[RPBE+D3] InAuS3 in C2/c: effective mass of electrons = 0.65 mₑ
[r2SCAN] ZrTi3Si8 in Amm2, +1.5% uniaxial strain along [100], other dimensions held: average distance from each atom to its closest neighbor = 2.519 Å, shortest bond length from Si to its first coordination sphere = 2.368 Å, maximum first-shell bond length around silicon = 3.183 Å
[PBE] GeFe2O4 in Fd-3m, at 12 GPa: net magnetization = 1.14 μ_B/atom
[SCAN] Al4CoLa in Pmma, no. 51, under uniaxial strain of -2.4% in the [001] direction (remark: doubtful: it includes the strain energy of another functional's geometry): strain energy per atom = 8.020 meV per atom
[PBEsol] HfSiC2 in P6_3mc, no. 186, +1.6% equibiaxial strain in (0001), other strain components zero (remark: doubtful): low-frequency dielectric constant = 19.0
[SevenNet-0 (machine-learned potential)] MgCd2ZnO4 in P3m1: atomic volume = 14.6 Å³/atom
[LDA] Zn2MgSe3 in P3m1, no. 156: elastic tensor component C13 = 40.40 GPa, elastic tensor component C33 = 111.2 GPa, elastic tensor component C44 = 18.85 GPa
[PW91] MoSiC2 in P6_3mc, no. 186, -1% biaxial strain parallel to (0001): atomic volume = 11.6 Å³/atom
[PBE] MoTiS4 in Cmmm: lowest optical phonon frequency at Γ (imaginary shown as negative) = 30.42 cm-1
[PBEsol] TaTiSi2 in P-6m2, no. 187, -3.6% biaxial strain parallel to (010): density of states N(E) averaged over approximately EF ± 0.2 eV = 0.576 states/eV per atom, ⟨vF⟩ = 5.079 10⁵ m/s
[PBEsol] w-InN: ρ = 6.911 g/cm^3, average distance from each atom to its closest neighbor = 2.156 Å, unit-cell edge length a = 3.537 Å, unit-cell parameter c = 5.714 Å, average In-site bond length (4 nearest neighbors) = 2.158 Å; vs experiment: density = 7 g/cm³, a = 3.54, c = 5.705 Å (hexagonal)
[rev-vdW-DF2] GeHf5N8 in I-4 (remark: doubtful): hole effective mass mh* harmonically averaged over directions = 1.630 mₑ